Computed values

formula  symmetry  system  theory  remark  result  observed
Li3GdSb2  P-3m1  -  r2SCAN meta-GGA  without LO-TO splitting  top zone-centre optical mode 390 cm-1  -
Sc3Ir4Sn  R-3m  -  r2SCAN meta-GGA  without LO-TO splitting  top zone-centre optical mode 295 cm-1  -
Ni3Sn4  C2/m  at a temperature of 300 K  r2SCAN meta-GGA  metallic, and in good metals electrons carry most of the heat; the lattice part leaves out scattering by electrons, so may be too high  κel at 300 K from the Wiedemann–Franz relation 56 W m⁻¹ K⁻¹; lattice thermal conductivity κL in the a direction 3.7 W m⁻¹ K⁻¹; κ_lat (b axis) 4.2 W m⁻¹ K⁻¹; lattice thermal conductivity along the c axis 4.1 W m⁻¹ K⁻¹  thermal conductivity 19.6 W/(m K) (293 K), thermal conductivity 0.196 W/(cm K) (monoclinic)
Nd3Si2S8Br  C2/c  -  r2SCAN meta-GGA  -  strongest IR peak position 550 cm-1; band strength A of the most intense IR absorption 765 km/mol; infrared intensity sum 5763 km/mol; highest polar longitudinal optical phonon frequency 579 cm-1  -